- thallium gallium telluride (TlGaTe2) (I4/mcm, no. 140), under uniaxial strain of -4.5% in the [001] direction, other dimensions fixed: PBEsol (remark: without LO-TO splitting) ω_max(Γ) 228 cm⁻¹